1. K4 Mn1 Sc3 Te8 (space group R3̄m, no. 166): r2SCAN+rVV10 per-atom electron population of the occupied K(3p) states 6.0, occupied K 3p band centre relative to EF -14.23 eV, per-atom electron population of the occupied Mn(3d) states 5.4, occupied Mn 3d band centre relative to EF -3.39 eV, per-atom electron population of the occupied Sc(3d) states 1.6, per-atom electron population of the occupied Te(5s) states 1.8
2. Ba3 Mo1 N4 (space group Pbca, no. 61): r²SCAN bandgap pressure coefficient αP 9.8 meV/GPa, theoretical volume deformation potential of the band gap aV -0.47 eV, theoretical dE_g^dir/d ln V -0.54 eV, modulus of hydrostatic compression 48.1 GPa
3. Ba7HfN6 (space group Pbcn): r²SCAN mean net atomic charge of Ba from Bader analysis 1.27 e, mean net atomic charge of Hf from Bader analysis 2.12 e, mean net atomic charge of N from Bader analysis -1.84 e
4. Ca1 In7 Pt2 (space group I4/mmm, no. 139): r²SCAN mean net atomic charge of Ca from Bader analysis 1.28 e, mean net atomic charge of Pt from Bader analysis -1.35 e, mean net atomic charge of In from Bader analysis 0.20 e
5. Ga3 Sc10 Te3 (space group P6̄2m, no. 189): r²SCAN bulk modulus B 79 GPa
6. Ge4 Ir3 La2 Nb1 (space group P4̄m2, no. 115): r²SCAN density of states at the Fermi level with spin-orbit coupling 0.59 per eV per atom
7. Ca1 N3 Ti2 (space group Immm, no. 71): r²SCAN magnitude of CQ(Ti) 14.7 MHz, highest Ti NQR frequency 3.13 MHz
8. Al1 Cu1 Ni1 Zn1 (space group P4mm, no. 99): r²SCAN ΔEf -0.3 eV per atom
9. Nb3Ru (space group Fm-3m), 99Ru Mössbauer spectrum: r²SCAN δ(Ru) relative to metallic Ru 0.08 mm/s, electric quadrupole interaction parameter eQV_zz for ruthenium 0.00 mm/s
10. Ir1 Mn3 (space group P4/mmm, no. 123): r²SCAN average volume per atom 14 A^3/atom
11. Cl6 Ho1 K2 Na1 (space group P2₁/c, no. 14): r2SCAN+rVV10 zz component of the K electric-field-gradient tensor in its principal axis system -0.73 ×10²¹ V/m², asymmetry parameter η of the K EFG tensor 0.28, magnitude of CQ(K) 1.07 MHz, highest K NQR frequency 0.541 MHz, zz component of the Na electric-field-gradient tensor in its principal axis system -0.159 ×10²¹ V/m², asymmetry parameter η of the Na EFG tensor 0.97
12. Ba1 Si2 Sr3 (space group Pmc2₁, no. 26): GW (G0W0 from r2SCAN) theoretical smallest valence-to-conduction band separation at the same k-point 0.64 eV, quasiparticle weight at the valence band maximum 0.69, CBM quasiparticle weight Z 0.71, bandgap calculated with spin–orbit coupling (SOC) 0.64 eV, theoretical Eg^dir (with SOC) 0.64 eV